Calculated properties

Q: What does r²SCAN give for orthorhombic lanthanum telluride LaTe$_3$ (space group No. 63)?
A: The plasma frequency anisotropy ω$_p$,mid/ω$_p$,max along the principal axes is 0.98, the solar-weighted absorptance of a planar surface is 43 %, the visible light transmission (VLT) at 10 nm film thickness is 73 %, the plasmonic quality factor −ε$_1$/ε$_2$ at 633 nm is 0.82, the reflectance at 633 nm is 63 % and the polarised reflectance contrast ΔR at 633 nm is 55 points.

Task: estimate the r2SCAN+rVV10 result for trigonal silver oxide Ag$_3$O (space group No. 162).
Answer: plasma frequency anisotropy ω$_p$,mid/ω$_p$,max along the principal axes 0.77, solar-weighted absorptance of a planar surface 60 %, visible light transmission (VLT) at 10 nm film thickness 34 %, plasmonic quality factor −ε$_1$/ε$_2$ at 633 nm 0.00, reflectance at 633 nm 39 % and polarised reflectance contrast ΔR at 633 nm 4 points

Task: estimate the r2SCAN+rVV10 result for Ta2As (space group Pnnm).
Answer: plasma frequency anisotropy ω$_p$,mid/ω$_p$,max along the principal axes 0.94, solar-weighted absorptance of a planar surface 42 %, visible light transmission (VLT) at 10 nm film thickness 23 %, plasmonic quality factor −ε$_1$/ε$_2$ at 633 nm 0.00, reflectance at 633 nm 54 % and polarised reflectance contrast ΔR at 633 nm 7 points

Task: estimate the r²SCAN result for TmPdSn (space group Pnma).
Answer: plasma frequency anisotropy ω$_p$,mid/ω$_p$,max along the principal axes 0.88, solar-weighted absorptance of a planar surface 49 %, visible light transmission (VLT) at 10 nm film thickness 35 %, plasmonic quality factor −ε$_1$/ε$_2$ at 633 nm 0.00, reflectance at 633 nm 51 % and polarised reflectance contrast ΔR at 633 nm 17 points

Task: estimate the r²SCAN result for monoclinic BaIrO3 (space group C2/m).
Answer: plasma frequency anisotropy ω$_p$,mid/ω$_p$,max along the principal axes 0.70, solar-weighted absorptance of a planar surface 74 %, visible light transmission (VLT) at 10 nm film thickness 86 %, plasmonic quality factor −ε$_1$/ε$_2$ at 633 nm 0.00, reflectance at 633 nm 22 % and polarised reflectance contrast ΔR at 633 nm 15 points

Q: What does r²SCAN give for orthorhombic titanium ruthenium oxide TiRu$_7$O$_{16}$ (space group No. 71)?
A: The plasma frequency anisotropy ω$_p$,mid/ω$_p$,max along the principal axes is 0.96, the solar-weighted absorptance of a planar surface is 62 %, the visible light transmission (VLT) at 10 nm film thickness is 54 %, the plasmonic quality factor −ε$_1$/ε$_2$ at 633 nm is 0.00, the reflectance at 633 nm is 40 % and the polarised reflectance contrast ΔR at 633 nm is 10 points.

Task: estimate the r²SCAN result for orthorhombic Ca-Au-Al compound CaAuAl (space group No. 62).
Answer: plasma frequency anisotropy ω$_p$,mid/ω$_p$,max along the principal axes 0.92, solar-weighted absorptance of a planar surface 37 %, visible light transmission (VLT) at 10 nm film thickness 31 %, plasmonic quality factor −ε$_1$/ε$_2$ at 633 nm 0.31, reflectance at 633 nm 52 % and polarised reflectance contrast ΔR at 633 nm 20 points

Task: estimate the r²SCAN result for orthorhombic zirconium aluminum nitride Zr$_3$AlN (space group No. 63).
Answer: plasma frequency anisotropy ω$_p$,mid/ω$_p$,max along the principal axes 0.58, solar-weighted absorptance of a planar surface 48 %, visible light transmission (VLT) at 10 nm film thickness 26 %, plasmonic quality factor −ε$_1$/ε$_2$ at 633 nm 0.00, reflectance at 633 nm 50 % and polarised reflectance contrast ΔR at 633 nm 5 points

Task: estimate the r²SCAN result for tetragonal calcium gallium nitride CaGaN (space group No. 129).
Answer: plasma frequency anisotropy ω$_p$,mid/ω$_p$,max along the principal axes 1, solar-weighted absorptance of a planar surface 53 %, visible light transmission (VLT) at 10 nm film thickness 61 %, plasmonic quality factor −ε$_1$/ε$_2$ at 633 nm 0.00, reflectance at 633 nm 49 % and polarised reflectance contrast ΔR at 633 nm 23 points

Q: What does r²SCAN give for tetragonal K-Na-Pd-Ga compound K$_2$Na$_6$PdGa (space group No. 129)?
A: The plasma frequency anisotropy ω$_p$,mid/ω$_p$,max along the principal axes is 1, the solar-weighted absorptance of a planar surface is 19 %, the visible light transmission (VLT) at 10 nm film thickness is 73 %, the plasmonic quality factor −ε$_1$/ε$_2$ at 633 nm is 2.70, the reflectance at 633 nm is 80 % and the polarised reflectance contrast ΔR at 633 nm is 6 points.

Task: estimate the r²SCAN result for tetragonal Ta-Ga-Sn compound Ta$_5$GaSn$_2$ (space group No. 140).
Answer: plasma frequency anisotropy ω$_p$,mid/ω$_p$,max along the principal axes 0.64, solar-weighted absorptance of a planar surface 45 %, visible light transmission (VLT) at 10 nm film thickness 23 %, plasmonic quality factor −ε$_1$/ε$_2$ at 532 nm 0.00, reflectance at 532 nm 49 % and polarised reflectance contrast ΔR at 532 nm 1 points

Q: What does r²SCAN give for cubic copper silicide Cu$_4$Si (space group No. 198)?
A: The plasma frequency anisotropy ω$_p$,mid/ω$_p$,max along the principal axes is 1, the solar-weighted absorptance of a planar surface is 35 %, the visible light transmission (VLT) at 10 nm film thickness is 17 %, the plasmonic quality factor −ε$_1$/ε$_2$ at 633 nm is 0.23, the reflectance at 633 nm is 63 % and the polarised reflectance contrast ΔR at 633 nm is 0 points.